First-principles data

the product complex of the gas-phase ligand exchange SiH3N(CH3)2 + Al(C2H5)3 → SiH2(CH2CH3)(N(CH3)2) + AlH(C2H5)2, singlet by r²SCAN-D4//ωB97X-D3(BJ) (remark: not checked against measurements) -> enthalpy at 298 K with respect to the infinitely separated reactants -112.5 kJ/mol
product-side complex on the gas-phase ligand-exchange pathway from Al(CH3)2Cl + SiCl4 to Al(CH3)Cl2 + SiCl3CH3, spin singlet by PBE0-D3(BJ)//ωB97X-D3(BJ) (remark: not checked against measurements) -> enthalpy at 298 K with respect to the infinitely separated reactants -126.3 kJ/mol
product complex of the gas-phase reaction Si(CH3)2(N(CH3)2)2 + Si(OH)(NH2)3 → Si(CH3)2(N(CH3)2)(OSi(NH2)3) + HN(CH3)2, singlet; second reactant: a molecular model of a silanol on nitride; surface modeled: silicon nitride by ωB97M-V//ωB97X-D3(BJ) (remark: not checked against measurements) -> enthalpy at 298 K with respect to the infinitely separated reactants -98.1 kJ/mol
the reactant complex of the gas-phase ligand exchange Al(C2H5)3 + SiH2Cl2 → Al(C2H5)2Cl + SiH2ClCH2CH3, singlet by PW6B95-D3(BJ)//ωB97X-D3(BJ) (remark: not checked against measurements) -> enthalpy at 298 K with respect to the infinitely separated reactants -28.9 kJ/mol
pre-reactive complex of the abstraction TiBr4 + SiH3 → TiBr3 + SiH3Br in the gas phase, in the doublet electronic state by PBE0-D3(BJ)//ωB97X-D3(BJ) (remark: not checked against measurements) -> enthalpy at 298 K with respect to the infinitely separated reactants -6.6 kJ/mol
product complex of the gas-phase protolysis Rh(Me-amd)(CO)2 + HCl → RhCl(CO)2 + HMe-amd, singlet; HMe-amd: N,N'-dimethylacetamidine, Me-amd: N,N'-dimethylacetamidinate by ωB97M-V//ωB97X-D3(BJ) (remark: not checked against measurements) -> enthalpy at 298 K with respect to the infinitely separated reactants -135.2 kJ/mol
intermediate species in the vapor-phase ligand exchange of TiCl4 with AlI3 producing TiCl3I and AlClI2, singlet state, old and new bonds both present by ωB97M-V//ωB97X-D3(BJ) (remark: not checked against measurements) -> enthalpy at 298 K with respect to the infinitely separated reactants -41.3 kJ/mol
an intermediate of the gas-phase ligand exchange TiF4 + AlCl3 → TiClF3 + AlCl2F, singlet, with both the old and the new bonds by PBE0-D3(BJ)//ωB97X-D3(BJ) (remark: not checked against measurements) -> enthalpy at 298 K with respect to the infinitely separated reactants -73.8 kJ/mol
product-side complex on the gas-phase ligand-exchange pathway from RuF5 + AlH3 to RuHF4 + AlH2F, quartet state by PBE0-D3(BJ)//ωB97X-D3(BJ) (ωB97X-V for some structures) (remark: not checked against measurements; a structure keeps a stray imaginary mode) -> enthalpy at 298 K with respect to the infinitely separated reactants -427.6 kJ/mol
pre-reactive complex of the abstraction ZrCl4 + SiH3 → ZrCl3 + SiH3Cl in the gas phase, in the doublet electronic state by PW6B95-D3(BJ)//ωB97X-D3(BJ) (remark: not checked against measurements) -> enthalpy at 298 K with respect to the infinitely separated reactants -29.0 kJ/mol
intermediate of the gas-phase reaction Al(CH3CH(CH3)O)(CH3)2 + Si(OCH3)(OSiH3)3 → Al(CH3O)(CH3)2 + Si(OSiH3)3(OCH(CH3)2), singlet, with both the old and the new bonds; second reactant: a molecular model of a methoxy group; surface modeled: silica by PW6B95-D3(BJ)//ωB97X-D3(BJ) (remark: not checked against measurements) -> enthalpy at 298 K with respect to the infinitely separated reactants -121.6 kJ/mol
reactant complex (RC) of the protolysis MoO2Cl2(g) + CH3OH(g) → MoO2(CH3O)Cl(g) + HCl(g), spin singlet by PW6B95-D3(BJ)//ωB97X-D3(BJ) (remark: not checked against measurements) -> enthalpy at 298 K with respect to the infinitely separated reactants -42.3 kJ/mol
reactant complex of the gas-phase oxidative addition Ir(acac)(CO) + SiH2Cl2 → IrH(SiHCl2)(acac)(CO), singlet; acac: acetylacetonate by PW6B95-D3(BJ)//ωB97X-D3(BJ) (remark: not checked against measurements) -> enthalpy at 298 K with respect to the infinitely separated reactants -98.3 kJ/mol
product-side complex on the gas-phase ligand-exchange pathway from AlF3 + Al(CH3)2Cl to AlClF2 + Al(CH3)2F, spin singlet by ωB97M-V//ωB97X-D3(BJ) (remark: not checked against measurements) -> enthalpy at 298 K with respect to the infinitely separated reactants -198.8 kJ/mol
the product complex of the gas-phase protolysis Rh(Me-amd)(CO)2 + HCOOH → Rh(HCOO)(CO)2 + HMe-amd, singlet; HMe-amd: N,N'-dimethylacetamidine, Me-amd: N,N'-dimethylacetamidinate by PBE0-D3(BJ)//ωB97X-D3(BJ) (remark: not checked against measurements) -> enthalpy at 298 K with respect to the infinitely separated reactants -94.9 kJ/mol
gas-phase complex formed between MoO2F2 and N2H4 prior to the addition step that gives MoO(NH2NH)(OH)F2, spin singlet by r²SCAN-D4//ωB97X-D3(BJ) (remark: not checked against measurements) -> enthalpy at 298 K with respect to the infinitely separated reactants -103.0 kJ/mol
intermediate of the gas-phase ligand exchange Cu(acac)2 + AlH(CH3)2 → CuH(acac) + Al(acac)(CH3)2, doublet, with both the old and the new bonds; acac: acetylacetonate by PW6B95-D3(BJ)//ωB97X-D3(BJ) (remark: not checked against measurements) -> enthalpy at 298 K with respect to the infinitely separated reactants -127.3 kJ/mol
intermediate species in the vapor-phase ligand exchange of WF6 with BH3 producing WHF5 and BH2F, singlet state, old and new bonds both present by r²SCAN-D4//ωB97X-D3(BJ) (remark: not checked against measurements) -> enthalpy at 298 K with respect to the infinitely separated reactants -24.5 kJ/mol
product complex for the gas-phase abstraction reaction InF3 + CH3 → InF2 + CH3F, in the doublet electronic state by ωB97M-V//ωB97X-D3(BJ) (remark: not checked against measurements) -> enthalpy at 298 K with respect to the infinitely separated reactants -85.2 kJ/mol
intermediate species in the vapor-phase ligand exchange of CoCl2 with BH3 producing CoHCl and BH2Cl, quartet, with both the old and the new bonds by r²SCAN-D4//ωB97X-D3(BJ) (remark: not checked against measurements) -> enthalpy at 298 K with respect to the infinitely separated reactants -127.0 kJ/mol
gas-phase pre-insertion complex of MoCl4 and SiF2 leading to Mo(SiClF2)Cl3, triplet electronic state by ωB97M-V//ωB97X-D3(BJ) (remark: not checked against measurements) -> enthalpy at 298 K with respect to the infinitely separated reactants -28.1 kJ/mol
the reactant complex of the gas-phase reaction Ru(C2H5)Cp(CO) + Si(OH)3(Si(OH)3) → Ru(Si(OH)3)2(C2H5)Cp(CO), singlet; second reactant: a molecular model of an oxygen vacancy, which is an Si-Si bond; surface modeled: silica by r²SCAN-D4//ωB97X-D3(BJ) (remark: not checked against measurements) -> enthalpy at 298 K with respect to the infinitely separated reactants -46.5 kJ/mol
product complex of the gas-phase ligand exchange Ru(Me-amd)2(CO)2 + BH3 → RuH(Me-amd)(CO)2 + BH2N(C(CH3)(NCH3))(CH3), singlet; Me-amd: N,N'-dimethylacetamidinate by r²SCAN-D4//ωB97X-D3(BJ) (remark: not checked against measurements) -> enthalpy at 298 K with respect to the infinitely separated reactants -302.7 kJ/mol
intermediate of the gas-phase reaction Hf(CH3O)(MeCp)2(CH3) + cyclo[NHSiH2NHSiH2] → Hf(NHSiH2NHSiH2OCH3)(MeCp)2(CH3), singlet, with both the old and the new bonds; second reactant: a molecular model of a silazane ring of two Si; surface modeled: silicon nitride by r²SCAN-D4//ωB97X-D3(BJ) (remark: not checked against measurements; a structure keeps a stray imaginary mode) -> enthalpy at 298 K with respect to the infinitely separated reactants -57.6 kJ/mol
reactant complex of the gas-phase reaction MoO2Br2 + cyclo[NHSiH2NHSiH2] → MoO2(cyclo[NSiH2NHSiH2])Br + HBr, singlet; second reactant: a molecular model of a silazane ring of two Si; surface modeled: silicon nitride by PW6B95-D3(BJ)//ωB97X-D3(BJ) (remark: not checked against measurements; a structure keeps a stray imaginary mode) -> enthalpy at 298 K with respect to the infinitely separated reactants -53.9 kJ/mol
the reactant complex of the gas-phase protolysis ZnCl2 + HN(CH3)2 → Zn(N(CH3)2)Cl + HCl, singlet by r²SCAN-D4//ωB97X-D3(BJ) (remark: not checked against measurements) -> enthalpy at 298 K with respect to the infinitely separated reactants -111.8 kJ/mol
the reactant complex of the gas-phase ligand exchange Rh(C2H4)2(acac) + AlH3 → RhH(C2H4)2 + AlH2(acac), singlet; acac: acetylacetonate by ωB97M-V//ωB97X-D3(BJ) (remark: not checked against measurements) -> enthalpy at 298 K with respect to the infinitely separated reactants -76.1 kJ/mol
product complex for the gas-phase abstraction reaction PtF6 + CH3 → PtF5 + CH3F, in the doublet electronic state by ωB97M-V//ωB97X-D3(BJ) (remark: not checked against measurements; strong spin-orbit coupling is left out) -> enthalpy at 298 K with respect to the infinitely separated reactants -414.2 kJ/mol
gas-phase adduct of MoBr4 with Si2H6 preceding the silylation step that forms Mo(SiH3)Br3 and SiH3Br, triplet electronic state by PW6B95-D3(BJ)//ωB97X-D3(BJ) (remark: not checked against measurements) -> enthalpy at 298 K with respect to the infinitely separated reactants -16.7 kJ/mol
reactant complex of the gas-phase reaction Hf(CH3O)3Cp + cyclo[OSiH2OSiH2OSiH2] → Hf(OSiH2OSiH2OSiH2(cyclo[CHCHCHCHCH]))(CH3O)3, singlet; second reactant: a molecular model of a siloxane ring of three Si; surface modeled: silica by r²SCAN-D4//ωB97X-D3(BJ) (remark: not checked against measurements) -> enthalpy at 298 K with respect to the infinitely separated reactants -53.5 kJ/mol
pre-reactive complex of the abstraction TiBr4 + CH3 → TiBr3 + CH3Br in the gas phase, in the doublet electronic state by PW6B95-D3(BJ)//ωB97X-D3(BJ) (remark: not checked against measurements) -> enthalpy at 298 K with respect to the infinitely separated reactants -7.6 kJ/mol
the product complex of the gas-phase silylation SnCl2 + SiH4 → Sn(SiH3)Cl + HCl, singlet by PBE0-D3(BJ)//ωB97X-D3(BJ) (remark: not checked against measurements) -> enthalpy at 298 K with respect to the infinitely separated reactants 94.0 kJ/mol